Calculated properties

According to RPBE on r2SCAN geometries, interstitial Cu (Cuᵢ) diffusion in titanium silicocarbide (Ti₃SiC₂) (space group #194) (remark: not checked against measurements) has an Em in the (001) plane of 0.35 eV, an upper-bound activation energy for migration in three dimensions of 6.42 eV and a solution energy at the highest saddle point, relative to bulk Cu of 1.13 eV.

At the transition-state theory on r2SCAN+rVV10 level, the reaction Hf(NMe2)4 → Hf(NMe2)3* + NMe2* (Hf(NMe2)4 = tetrakis(dimethylamido)hafnium) at a full inhibitor layer of N,N-dimethylaniline (bound by PhNMe2 → C8H10N* + ½ H2; 2.0 per nm²) on bare W(110) (1.48 nm² cell, gas at 10 Pa) (remark: not checked against measurements; from a constrained structure, not a true saddle; the final products' energy is unknown; with estimated vibrations) shows a log10(r_net / s⁻¹) per site at 150 °C, competing reactions neglected of -29.8, a log10(r_net / s⁻¹) per site at 250 °C, competing reactions neglected of -25.5 and a log10(r_net / s⁻¹) per site at 350 °C, competing reactions neglected of -22.5.

At the r2SCAN on r2SCAN+rVV10 geometries level, an N atom (bonded to 2 C and Zr, and to Ga of the surface; N-C 1.47 Å, N-Zr 2.35 Å, N-surface Ga 2.16 Å) of intact adsorbed ZrCp(NMe2)3 on amorphous InGaZnO₄ surface at a coverage of 6.9 OH per nm² (adsorbate coverage of 0.86 per nm²) (remark: one small patch, and a learned potential made the glass; the surface is metastable, as it has a lower form; at best metastable, as a reacted form is lower) shows a Bader atomic charge q(N) in the electronic ground state of -1.23 e, a net Bader charge of the core-ionized nitrogen atom, core-hole charge included of -1.19 e and an extra electrons in the adsorbate's Bader volumes with the core hole relative to the ground state (overestimate of charge transfer) of 0.22.

According to rev-vdW-DF2, Al(acetylacetonato)(CH₃) on a (321)-oriented Mo substrate (acac: acetylacetonate) has a d_max(C-O) within the adsorbate of 1.43 Å.

According to PBE0-D3(BJ)//ωB97X-D3(BJ), the gas-phase dissociative ionization e⁻ + MoPhF5 → MoF5 + Ph⁺ + 2 e⁻ (remark: not checked against measurements) has a thermodynamic threshold energy at 0 K of 9.65 eV.

According to optB88-vdW on rev-vdW-DF2 geometries, an ordered monolayer of the thiol C4H10S (R-SH → RS* + H*, R = butyl, H* on a surface anion) on bare rutile TiO2(110) (remark: not checked against measurements; sensitive to the slab's thickness; a small difference, which magnifies errors; at one density or more, not every molecule is bonded to the surface; at one density or more, protons moved, so the layer isn't quite the equation's product) has an incremental reaction energy per added molecule (3.49 → 5.23 nm⁻², negative if exothermic) of -0.4 eV.

According to PBE0-D3(BJ)//ωB97X-D3(BJ), gaseous CuCl(C2Me2) (name: (2-butyne)chlorocopper) (remark: not checked against measurements; the double hybrid and the other functionals disagree) has a vertical ionization energy of 8.73 eV and an adiabatic ionization energy of 8.68 eV.

According to rev-vdW-DF2, CH₃CHCHC adsorbed on RhAl(110) exposing both Al and Rh atoms (remark: this method missed its lab check) has an energy of formation from CH₄(g) and H₂(g) of 4.22 eV.

At the transition-state theory on rev-vdW-DF2//r2SCAN+rVV10 level, tetrakis(dimethylamido)hafnium adsorbed on a full inhibitor layer of butylphosphonic acid (bound by BuPO3H2 → PC4H10O3* + ½ H2; 5.7 per nm²), less one molecule per cell, on bare Ru(0001) (1.57 nm² cell, gas at 10 Pa) (remark: not checked against measurements; the reference layer relaxed to a lower form; with estimated vibrations) shows a log10 of the fractional coverage of physisorbed or chemisorbed intact molecules in equilibrium with the gas at 250 °C, not counting reactions of -10.8.

At the HSE06 on r2SCAN geometries level, 3C-SiC (space group F-43m) doped with 3.0×10²¹ cm⁻³ Bi occupying 6.25% of the C sites (neutral dopants in a periodic supercell, undoped r2SCAN lattice parameters, without SOC) (remark: not checked against measurements; its carriers are neither clearly free nor bound; the valence band edge is ill-defined) shows a theoretical mean energy of the second-lowest impurity band in the gap (above the valence band edge) of 0.56 eV, a theoretical bottom of the second-lowest impurity band in the gap (above the valence band edge) of 0.26 eV, a theoretical top of the second-lowest impurity band in the gap (above the valence band edge) of 0.90 eV, a filling of the second-lowest impurity band in the gap of 100 %, a share on Bi of the second-lowest impurity band in the gap of 29 % and a share on Bi's neighbors of the second-lowest impurity band in the gap of 15 %.

According to PBE0-D3(BJ)//ωB97X-D3(BJ), the abstraction reaction MoO₂Cl₂ + CH₃ → MoO₂Cl + CH₃Cl in the gas phase (remark: the same calculation in ωB97M-V missed its lab check on transition metals' reaction enthalpies) has an enthalpy change from reactants to products at 298 K of 61.0 kJ/mol.

At the ωB97X-D3(BJ) level, gaseous RuO3(CH3O)(OH) (remark: a species has a lower, rearranged form) shows a μ of 1.81 D.